First-principles data

We ran r2SCAN meta-GGA on the (100) surface of Ag3In (space group Pmmn) (9.4 Å film) and found that its DOS near EF (about ±0.2 eV) is 0.355 states/eV per atom.
When a neutral Al interstitial in Ni6AlTe2 (space group Cm) (36-atom cell) is calculated with GGA-PBEsol (remark: doubtful: a label or description may not fit the structure that was computed), the DOS near EF (about ±0.4 eV) is 0.697 states/eV per atom.
When Ti_Hf (12-fold site) in Hf₃Ni₇ (space group P1̄, triclinic) (8.33% Ti-doped) is calculated with HSE06 hybrid DFT, the DOS near EF (about ±0.4 eV) is 0.418 states/eV per atom.
When CoAsTe (space group P2₁3, cubic) is calculated with DFT-LDA (remark: doubtful: it includes the strain energy of another functional's geometry), the formation energy is -0.34 eV per atom.
We ran HSE06+D3 on Te2As2S (space group R-3m) and found that its calculated Eg^dir is 1.059 eV.
We ran PET-MAD-S 1.6 (machine-learned potential) on B₂CV₆ (space group R3̄, rhombohedral) (remark: doubtful: the cell and its end members may not have kept one structure) and found that its ΔE_mix vs. P3̄m1 CV₂ and P3̄m1 BV₂ is -2.034 meV atom⁻¹.
When NaLiPbGeCl6 (space group R3) is calculated with PET-OMAD-S (machine-learned potential), the formation energy is -1.32 eV per atom.
We ran r2SCAN meta-GGA on FrAlPo₂ (space group C2/c, monoclinic) and found that its conduction-band effective mass is 0.17 mₑ.
When the (110) surface of Fr2Pd3Te4 (space group Fmmm) (8.9 Å film) is calculated with HSE06 hybrid DFT (remark: doubtful: it includes the strain energy of another functional's geometry), the surface formation energy is 0.52 J/m².
We ran BEEF-vdW on a (110)-oriented film of Fe₄IrAl₅ (ca. 8 Å thick, outermost aluminum exchanged for indium) and found that its work function Φ is 4.24 eV.
We ran SevenNet-0 (machine-learned potential) on Y_Li⁰ in Cs₂LiYI₆ (space group Fm3̄m, cubic) (40-atom supercell, elemental reference states) and found that its formation energy is 0.32 eV.
When Cu_Ge (site 1 of 2) in Pt₂Ge (space group P31m, trigonal) (1 out of 9) is calculated with PET-OMat-S (machine-learned potential), the ΔE_sub is 0.97 eV.